Calculated properties

compound; case; functional; remark; result
gaseous BH2(NiPr2); name: (diisopropylamino)borane; B2GP-PLYP-D3(BJ)//ωB97X-D3(BJ); -; VIE 9.11 eV
gaseous TeCl(OSiMe3); name: chloro(trimethylsiloxo)tellurium; ωB97M-V//ωB97X-D3(BJ); not checked against measurements; "VIE 8.29 eV; adiabatic ionization energy (AIE) 7.96 eV; E(neutral) − E(anion) with both at the neutral equilibrium geometry 0.43 eV; AEA 2.16 eV; anion vertical detachment energy 3.56 eV"
gaseous NiCl2; name: nickel dichloride; CCSD(T)//ωB97X-D3(BJ); "not checked against measurements; this method's vertical and adiabatic electronic energies are in an impossible order, so at least one is poor"; VIE 11.46 eV
gaseous Co(acac)(CO); name: (acetylacetonato)(carbonyl)cobalt; ωB97M-V//ωB97X-D3(BJ); not checked against measurements; "VIE 7.61 eV; adiabatic ionization energy (AIE) 6.95 eV"
gaseous Ni(vtms)(CO)3; name: tricarbonyl(vinyltrimethylsilane)nickel; PBE0-D3(BJ)//ωB97X-D3(BJ); "not checked against measurements; the double hybrid and the other functionals disagree"; "VIE 7.62 eV; adiabatic ionization energy (AIE) 7.24 eV; adiabatic electron affinity EA_ad (anion undergoes rearrangement) 0.42 eV; VDE of the rearranged anion 1.34 eV"
gaseous La(NH2)(NMe2)2; name: amidobis(dimethylamido)lanthanum; CCSD(T)//ωB97X-D3(BJ); not checked against measurements; "VIE 7.30 eV; adiabatic ionization energy (AIE) 6.72 eV; E(neutral) − E(anion) with both at the neutral equilibrium geometry 0.21 eV; AEA 0.36 eV; anion vertical detachment energy 0.50 eV"
gaseous SeH(NiPr2); name: (diisopropylamido)hydridoselenium; CCSD(T)//ωB97X-D3(BJ); not checked against measurements; "VIE 8.25 eV; adiabatic electron affinity EA_ad (anion fragments into a weakly bound complex) 0.63 eV; VDE of the anionic complex of weakly interacting fragments 2.52 eV"
gaseous SbMe2(NEt2); name: (diethylamido)dimethylantimony; PBE0-D3(BJ)//ωB97X-D3(BJ); not checked against measurements; "VIE 7.41 eV; adiabatic ionization energy (AIE) 6.90 eV"
gaseous GeMe3(NHMe); name: trimethyl(methylamino)germane; CCSD(T)//ωB97X-D3(BJ); not checked against measurements; "VIE 8.43 eV; adiabatic ionization energy (AIE) 7.80 eV"
gaseous ZrF4(NH3); name: amminetetrafluorozirconium; CCSD(T)//ωB97X-D3(BJ); not checked against measurements; "VIE 13.16 eV; adiabatic ionization energy (AIE) with the cation as a loose complex of fragments 10.44 eV"
gaseous Fe(C6H6)(C4H6); name: (benzene)(butadiene)iron; B2GP-PLYP-D3(BJ)//ωB97X-D3(BJ); "not checked against measurements; the double hybrid and the other functionals disagree; spin-contaminated"; "VIE 7.58 eV; adiabatic ionization energy (AIE) 7.35 eV"
gaseous Te(tBu)Cl; name: (tert-butyl)chlorotellurium; ωB97M-V//ωB97X-D3(BJ); not checked against measurements; "VIE 8.07 eV; adiabatic ionization energy (AIE) 7.99 eV; E(neutral) − E(anion) with both at the neutral equilibrium geometry 0.30 eV; AEA 1.49 eV; anion vertical detachment energy 2.57 eV"
gaseous RuH(hfac)(CO)2; name: dicarbonyl(hexafluoroacetylacetonato)hydridoruthenium; B2GP-PLYP-D3(BJ)//ωB97X-D3(BJ); not checked against measurements; "VIE 9.72 eV; adiabatic ionization energy (AIE) 9.33 eV; E(neutral) − E(anion) with both at the neutral equilibrium geometry 1.37 eV; AEA 1.88 eV; anion vertical detachment energy 2.20 eV"
gaseous Sc(NHMe)3; name: tris(methylamido)scandium; CCSD(T)//ωB97X-D3(BJ); not checked against measurements; "VIE 8.22 eV; adiabatic ionization energy (AIE) 7.67 eV"
gaseous MoCpF2; name: (cyclopentadienyl)difluoromolybdenum; CCSD(T)//ωB97X-D3(BJ); "not checked against measurements; a ground state's spin is unsure"; "VIE 7.73 eV; adiabatic ionization energy (AIE) 7.09 eV; E(neutral) − E(anion) with both at the neutral equilibrium geometry 1.13 eV; AEA 1.42 eV"
gaseous Zr(GeH3)(NMe2)3; name: tris(dimethylamido)(germyl)zirconium; B2GP-PLYP-D3(BJ)//ωB97X-D3(BJ); not checked against measurements; "VIE 7.87 eV; adiabatic ionization energy (AIE) 7.20 eV; AEA -0.01 eV; anion vertical detachment energy 0.49 eV"
gaseous Co(C2Me2)(CO)2(NO); name: (2-butyne)dicarbonyl(nitrosyl)cobalt; B2GP-PLYP-D3(BJ)//ωB97X-D3(BJ); "not checked against measurements; an electronic state is unsure"; VIE 8.13 eV
gaseous Y(OEt)3; name: triethoxoyttrium; ωB97M-V//ωB97X-D3(BJ); not checked against measurements; "VIE 9.27 eV; adiabatic ionization energy (AIE) 8.50 eV; E(neutral) − E(anion) with both at the neutral equilibrium geometry 0.12 eV; AEA 0.36 eV; anion vertical detachment energy 0.57 eV"
gaseous Y(NHMe)3; name: tris(methylamido)yttrium; CCSD(T)//ωB97X-D3(BJ); not checked against measurements; "VIE 7.92 eV; adiabatic ionization energy (AIE) 7.40 eV; AEA 0.35 eV; anion vertical detachment energy 0.64 eV"
gaseous YCp2(SiH3); name: bis(cyclopentadienyl)(silyl)yttrium; ωB97M-V//ωB97X-D3(BJ); not checked against measurements; "VIE 7.71 eV; adiabatic ionization energy (AIE) including structural rearrangement of the cation 7.02 eV; E(neutral) − E(anion) with both at the neutral equilibrium geometry 0.35 eV; AEA 0.51 eV; anion vertical detachment energy 0.56 eV"
gaseous PH(NEtMe)2; name: bis(ethylmethylamino)phosphine; B2GP-PLYP-D3(BJ)//ωB97X-D3(BJ); not checked against measurements; "VIE 7.80 eV; adiabatic ionization energy (AIE) 7.10 eV"
gaseous CuCp(C2H4); name: (cyclopentadienyl)(ethylene)copper; CCSD(T)//ωB97X-D3(BJ); not checked against measurements; "VIE 7.61 eV; adiabatic ionization energy (AIE) 7.47 eV"
gaseous FeH(CO)3; name: tricarbonylhydridoiron; CCSD(T)//ωB97X-D3(BJ); not checked against measurements; "VIE 8.14 eV; E(neutral) − E(anion) with both at the neutral equilibrium geometry 1.14 eV"
gaseous Cr(CO)4(PF3); name: tetracarbonyl(trifluorophosphine)chromium; B2GP-PLYP-D3(BJ)//ωB97X-D3(BJ); not checked against measurements; VIE 9.14 eV
gaseous IrCp(vtms)(CO); name: carbonyl(cyclopentadienyl)(vinyltrimethylsilane)iridium; ωB97M-V//ωB97X-D3(BJ); not checked against measurements; "VIE 7.51 eV; adiabatic ionization energy (AIE) 6.87 eV"
gaseous VCl3(OEt); name: trichloro(ethoxo)vanadium; ωB97M-V//ωB97X-D3(BJ); "not checked against measurements; unsure, as CCSD(T) disagrees"; "VIE 9.17 eV; adiabatic ionization energy (AIE) 8.72 eV; AEA 3.47 eV"
gaseous Pt(MeCp)HMe2; name: hydridodimethyl(methylcyclopentadienyl)platinum; B2GP-PLYP-D3(BJ)//ωB97X-D3(BJ); not checked against measurements; "VIE 8.03 eV; adiabatic ionization energy (AIE) including structural rearrangement of the cation 7.13 eV; adiabatic electron affinity EA_ad (anion undergoes rearrangement) 0.05 eV; VDE of the rearranged anion 1.85 eV"
gaseous Cu(nacnac)(SMe2); name: (dimethyl sulfide)(N,N'-dimethyl-2,4-pentanediiminato)copper; B2GP-PLYP-D3(BJ)//ωB97X-D3(BJ); "not checked against measurements; spin-contaminated"; "VIE 6.40 eV; adiabatic ionization energy (AIE) 6.26 eV"
gaseous Pd(OH)(dmap); name: (1-dimethylamino-2-propoxo)(hydroxo)palladium; B2GP-PLYP-D3(BJ)//ωB97X-D3(BJ); not checked against measurements; "VIE 8.06 eV; E(neutral) − E(anion) with both at the neutral equilibrium geometry 0.92 eV; AEA 1.49 eV; anion vertical detachment energy 2.06 eV"
gaseous Zr(SiH3)(NMe2)3; name: tris(dimethylamido)(silyl)zirconium; PBE0-D3(BJ)//ωB97X-D3(BJ); not checked against measurements; "VIE 7.55 eV; adiabatic ionization energy (AIE) 7.04 eV; AEA 0.15 eV; anion vertical detachment energy 0.65 eV"